Calculated properties

Compound; Space group; Case; Theory; Remark; Result
SnO2:P (P42/mnm, 6.25% of the Sn sublattice, [P] = 1.7×10²¹ cm⁻³); -; neutral dopants on a regular lattice, r2SCAN cell of the dopant-free crystal, SOC off; LAK on r2SCAN geometries; not checked against measurements; "VBM shift upon doping, with host-core alignment 0.147 eV; fraction of spectral weight preserved at the valence band edge 86 %; P character at the top of the valence band 0.0 %; energy shift of the bottom of the conduction band on doping, with the cores of the host atoms lined up -0.364 eV; conduction-band-edge spectral weight after doping 94 %; P-projected weight of the conduction-band edge 4.1 %"
4H-SiC; -; Ti-for-Si substitution, 4H polytype, charge -1, spin 1/2, on the quasi-cubic site of Si, about C1 symmetry, nucleus: Si with 4 C at 1.83 to 1.90 Å, 3.13 Å from the atom with the most spin; HSE06; "not fully relaxed; sensitive to the k-mesh; rough, as it's sensitive to the k-mesh; the isotropic part lacks core polarization"; "isotropic HFCC of ²⁹Si -32.2 MHz; ²⁹Si dipolar hyperfine coupling T (A∥ = a_iso + 2T) -1.34 MHz"
amorphous mixed oxide of indium, gallium and zinc in the atomic proportions 5:1:3; -; Zn atom (bonded to 5 O at 1.93 to 2.37 Å), quenched sample no. 2, free of defects; HSE06 on r2SCAN geometries; "such values missed their lab check; a learned potential made the glass"; zinc-67 quadrupolar coupling C_Q 16.6 MHz
SiI4 on Si-terminated C54-TiSi2(111); -; -; optB88-vdW//rev-vdW-DF2; the same calculation in rev-vdW-DF2 missed its lab check; "ΔE_ads (negative for stable adsorption) -0.88 eV; formation energy referenced to gas-phase HI, SiH4 and H2 -3.62 eV"
CH3-terminated amorphous SiO2 (4.1 Si-CH3 nm⁻²); -; "N atom (in a molecule with no bond to the surface; bonded to 2 C) of intact adsorbed imidazole, coverage 0.69 × 10¹⁴ cm⁻²"; r2SCAN ΔSCF on r2SCAN+rVV10 geometries; "its lab check passed, but had no case like this; one small patch, and a learned potential made the glass"; N 1s BE (vs. E_vac of the adsorbate-free surface, one-point calibration to experiment) 403.03 eV
antiparallel PtS2 homobilayer switching from AbC AcB to AbC BaC stacking by interlayer sliding; -; compressed along the stacking direction at 8 GPa, stacking written bottom first, anions in caps; LDA; not checked against measurements; "lattice constant (fixed at the monolayer value) 3.519 Å; change in the electrostatic potential discontinuity, top-side minus bottom-side vacuum -399.3 mV; out-of-plane 2D switchable polarisation (magnitude of ΔPz/2) 1.768 pC/m; sliding activation barrier Ea 84.86 meV per unit cell; sliding energy barrier per unit area 7.915 meV Å⁻²; peak shear stress between the layers 1920 MPa"
amorphous In-Ga-Zn oxide (In:Ga:Zn = 2:2:1); -; "Ga atom (neighbours O at 1.83, 1.89, 1.95 and 2.01 Å; H at 1.82 Å; nearest metal In at 3.03 Å; 1.82 Å from the defect) at interstitial H (charge -1; as H on metal; nearest metals Ga at 1.8 Å, In at 1.9 Å, Ga at 2.8 Å, In at 3.1 Å and In at 3.3 Å)"; r2SCAN ΔSCF; "not checked against measurements; a learned potential made the glass; usually not the lowest form at this charge; without the cell's charged background, about 0.2 eV higher per unit of positive charge"; Ga 2p core-level binding energy shift relative to the Ga average in the defect-free film -0.27 eV
alpha-Si3N4; -; interstitial As; r2SCAN with HSE06 band edges; "a lower state may be missing; the host's gap may be too narrow"; "ε(2+/+) − Ev 2.14 eV; Ec − ε(2+/+) 3.99 eV; ε(+/0) − Ev 2.75 eV; Ec − ε(+/0) 3.38 eV; ε(0/-) − Ev 3.54 eV; Ec − ε(0/-) 2.59 eV"
gaseous GeCl(OH)2; -; name: chlorodihydroxogermanium; ωB97M-V//ωB97X-D3(BJ); -; "Ge 4s weight in the excess-electron MO of the relaxed anion 29 %; Ge 4p weight in the excess-electron MO of the relaxed anion 26 %; O 2p weight in the excess-electron MO of the relaxed anion 22 %; Cl 3p weight in the excess-electron MO of the relaxed anion 17 %; r.m.s. radius of the attached electron's orbital in the geometry-optimised anion 1.9 Å"
the aqueous cleavage of the Si-Ge bond of SiH3-GeH3 (a cluster model of SiGe) by OH⁻; -; 3 further explicit waters, etchant at 1 mol/L, associative path; PBE0-D3(BJ)/SMD//B3LYP-D4; "this method missed its lab check; ωB97M-V's barriers for Ge and SiGe are far above those from measured etch rates"; "Gibbs free energy barrier at 25 °C (largest rise from the reactants or any preceding minimum) 55.5 kJ mol⁻¹; common logarithm of the transition-state theory (TST) rate per bond per second in 1 molar etchant at 25 °C 3.1"
amorphous InGaZnO4; -; "O atom (neighbours Ga at 1.88 Å (which has 3 O), Ga at 1.90 Å (4 O), Ga at 1.98 Å (5 O), In at 2.63 Å (6 O); 3.23 Å from the defect) at an O vacancy (charge +1; the missing O was bonded to 1 Ga and 3 Zn; nearest metals Ga at 1.6 Å, Zn at 2.0 Å, Zn at 2.7 Å, Zn at 2.8 Å and Ga at 3.6 Å)"; HSE06 on r2SCAN geometries; "a learned potential made the glass; this form is never the stable one in HSE06"; "spin-up minus spin-down s-electron count in the atomic PAW sphere 0.003 electrons; atomic p spin population (PAW sphere) 0.057 electrons"
bare CuO(111); -; ligand transfer O* + Hhfac → O-H* + hfac*, which hands hfac to a top Cu atom (originally bonded to 3 O), 1.39 nm² cell; r2SCAN+rVV10; r2SCAN+rVV10 distorts this crystal's cell; "ΔZPE of adsorption before reaction -0.01 eV; ZPVE correction to ΔE_rxn (product relative to separated reactants) 0.00 eV"
Ru(0001), with a quarter layer of O in hcp hollows (2×2); -; "surface Ru atom (bonded to 9 Ru, and to F of the adsorbate; 1.2 Å below the adsorbate-free surface's top heavy atom; one of 2 alike) beside intact adsorbed WF6, coverage 0.99 per nm²"; r2SCAN+rVV10; "partly dissociated, with a bond stretched by over 18%; a bond of the surface opens"; "smallest bond length d(Ru–Ru) 2.56 Å; largest bond length d(Ru–Ru) 2.74 Å; bond length between surface Ru and adsorbate F 2.03 Å"
amorphous In-Ga-Zn oxide (In:Ga:Zn = 1:3:2); -; "O atom (bonded to 2 Ga and 1 Zn; 2.58 Å from the defect) at an O vacancy holding two H (charge 0; as two H on metals; the missing O was bonded to 2 In, 1 Ga and 1 Zn; nearest metals In at 1.6 Å, Ga at 1.8 Å, Zn at 2.7 Å, In at 3.3 Å and Ga at 3.8 Å)"; HSE06 on r2SCAN geometries; "such values missed their lab check; a learned potential made the glass; the structure isn't a minimum in HSE06; includes a lasting rearrangement of the glass"; ¹⁷O QCC (C_Q) 5.07 MHz
Si(100)-(2×1), with one OH and one H on each dimer, and every OH on the same side of the row; -; "reaction O-H* + O-Si(SiCl3)Cl2* → (O)2Si(SiCl3)Cl* + HCl (later ligand exchange; following O-H* + Si2Cl6 → O-Si(SiCl3)Cl2* + HCl; the grafted Si is bonded to one O of the surface; SiCl3 = trichlorosilyl), 1.18 nm² cell"; rev-vdW-DF2//r2SCAN+rVV10; "not checked against measurements; may be largely strain"; "energy of reaction to the separated products 0.54 eV; reaction energy to the adsorbed products, before desorption 0.79 eV"
aqueous-phase H2O2 oxidation of the Si-H bond in SiH2F-H; -; extra explicit H2O: 3, etchant: 1 mol/L, reaction type: multistep oxidation; r2SCAN-D4/SMD//B3LYP-D4; "this method missed its lab check; the change with temperature is unreliable"; common logarithm of the transition-state theory (TST) rate per bond per second in 1 molar etchant at 80 °C 3.1
the gas-phase ion-pair formation e⁻ + GeMe2(OMe)2 → GeMe(OMe)2⁺ + CH3⁻ + e⁻; -; -; r2SCAN-D4//ωB97X-D3(BJ); not checked against measurements; thermodynamic threshold energy at 0 K 9.94 eV
transition state for gas-phase oxidative addition of NH3 to Pt(CH3)2 to give PtH(CH3)2(NH2); -; on the singlet surface; ωB97X-D3(BJ); -; "imaginary frequency magnitude 936 cm-1; net Hirshfeld charge on the first reactant moiety 0.05 e"
gaseous ZnCl(NEtMe)⁺; -; doublet, cation of: chloro(ethylmethylamido)zinc; ωB97X-D3(BJ); -; "internuclear separation R(Zn–Cl) 2.051 Å; internuclear separation R(Zn–N) 1.919 Å; Cl–Zn–N angle 179 °"
subsurface interstitial O under the Ni-terminated δ-Ni2Si(100) surface; -; axes b < a < c, the most weakly bound atom of an adsorbed layer of 9.6 O atoms/nm² (5 per cell), with the others left on the surface, most stable site up to 2.15 Å deep; rev-vdW-DF2; "a host atom moved far off its site; metastable, as a structure with a displaced host atom lies lower"; "vertical offset of O above the highest atoms of the clean substrate -0.54 Å; O–Si nearest-neighbour distance 1.73 Å; O–Ni nearest-neighbour distance 1.87 Å; distance d_O–O to the nearest neighbouring O of the overlayer 2.43 Å; Bader net atomic charge Q(O) -1.23 e"
Al3V; I4/mmm; off-center Cl on Al's site, the 4d Al site, D022 structure; PBEsol + defect scattering theory; "not checked against measurements; only the initial slope, as a whole at.% may add far less; it's magnetic in only some functionals"; isotropic average of the dilute-limit defect resistivity per at.% 288 μΩ cm per at.%
otherwise clean Si(001)-2×1; -; "reaction SiH2* → SiH* + H* (decomposition of an adsorbed fragment; the group's H moves to a surface Si atom that is bonded to its site) bridging neighbouring atoms of two dimers in one row (Ge and Ge), 2.36 nm² cell"; r2SCAN+rVV10; a state with two lone dangling bonds may have a lower, spin-polarized form; H–Si distance for the bond formed in the reaction, in the product 1.49 Å
AlF3 + H2O2 → Al(OOH)F2 + HF (gas-phase protonolysis); -; -; transition-state theory with Eckart tunneling on PW6B95-D3(BJ)//ωB97X-D3(BJ); "the same calculation in ωB97M-V missed its lab check on rates; overstated, as the saddle lies below the reactants; the pair may be trapped as a complex"; "log₁₀ of the second-order rate constant (cm³ molecule⁻¹ s⁻¹) in the infinite-pressure limit at 100 °C -13.7; log₁₀ of the second-order rate constant (cm³ molecule⁻¹ s⁻¹) in the infinite-pressure limit at 200 °C -13.5; log₁₀ of the second-order rate constant (cm³ molecule⁻¹ s⁻¹) in the infinite-pressure limit at 300 °C -13.4; log₁₀ of the second-order rate constant (cm³ molecule⁻¹ s⁻¹) in the infinite-pressure limit at 400 °C -13.3"
gas-phase reaction MoF4Cl → MoF3Cl + F; -; -; a collision-limit estimate on ωB97M(2)//PBE0-D3(BJ); not checked against measurements; "log10 k∞ (s⁻¹), upper bound, 200 °C -24.6; log10 k∞ (s⁻¹), upper bound, 300 °C -17.2; log10 k∞ (s⁻¹), upper bound, 400 °C -12.1"
Hf; P6_3/mmc; slip by 1/3[1-100] on the (0001) plane, 2% biaxial compressive strain in the plane; PBEsol on r2SCAN geometries; not checked against measurements; "unstable stacking energy, atoms relaxed only perpendicular to the fault plane 400 mJ/m²; GSFE at full slip (normal relaxation only) 311 mJ/m²"
CrO2(NH2)⁻ + NH2 channel of dissociative attachment to CrO2(NH2)2 in the gas phase; -; -; B2GP-PLYP-D3(BJ)//ωB97X-D3(BJ); "not checked against measurements; the double hybrid and the other functionals disagree; a structure keeps a stray imaginary mode"; thermodynamic threshold energy at 0 K 2.04 eV
polar orthorhombic (Pca21) ZrO2 with Ti on 6.25% of the cation sites; -; (111) film at -2% biaxial strain, one quasi-random Zr30Ti2O64 cell, uniform polarization reversal with oxygen crossing the cation planes, through Pbcm; PBEsol; not checked against measurements; "switching barrier Eb 103.9 meV per formula unit; energy offset of the reversed-polarization state from the starting state, without dopant migration -3.5 meV per formula unit; Ps along c (ΔP/2) 65.0 μC/cm²"
single Zr atom on a pristine graphene monolayer without a substrate; -; -; r2SCAN+rVV10; this method missed its lab check; "binding energy at the most stable site, relative to the free atom (positive = bound) 1.86 eV; saddle-point energy for permeation relative to the free atom 5.33 eV; energy of the Zr atom at its global minimum site, bulk Zr as reference 4.09 eV; energy relative to bulk Zr at the transition state for passing through 11.29 eV"
vacuum-separated HfO2 (101) slab containing 8 cation planes and constructed from the non-centrosymmetric orthorhombic structure (space group Pca2_1); -; polar direction [001], 1×2 periodicity, adsorbed F⁻ (positive face) and F substituting for lattice O (negative face), each at 3 per 73 Å² cell; r2SCAN+rVV10; "not checked against measurements; the k-mesh can miss a band edge"; "bulk-referenced electron affinity (positive polarization face) 3.49 eV; bulk-based EA of the negatively polarized surface 2.25 eV"
V_O in amorphous In-Ga-Zn-O (In:Ga:Zn = 1:1:2 at. ratio); -; 162-atom cell, configuration 2; HSE06; "a learned potential made the glass; not checked against measurements; the RPA puts such levels lower in energy"; trap depth below EC of the (+2/0) level, with the energetically preferred site taken for each charge -0.19 eV
c-BN; -; As-for-B substitution, charge state 0, defect concentration 1×10²⁰ cm⁻³, T = 300 K, within the RTA; HSE06 (partly with r2SCAN force constants) + T-matrix and Boltzmann transport; "the same calculation in r2SCAN missed its lab check; from a small supercell, whose images affect the defect strongly"; "phonon frequency at 50% cumulative lattice thermal conductivity 5.3 THz; phonon mean free path at 50% cumulative thermal conductivity 270 nm"
the reaction IrH(PF3)2* → IrH(PF3)* + PF3* on Al/Ir-terminated IrAl(110); -; -; harmonic transition-state theory on r2SCAN+rVV10//rev-vdW-DF2; "the same calculation in rev-vdW-DF2 missed its lab check on barriers; only an estimate, as no saddle converged"; "log10 of the forward rate constant in s⁻¹ at 200 °C 2.1; log10 of the forward rate constant in s⁻¹ at 300 °C 3.9; log10 of the forward rate constant in s⁻¹ at 400 °C 5.2; log10 of the reverse rate constant in s⁻¹ at 300 °C, per site at unit coverages -0.8"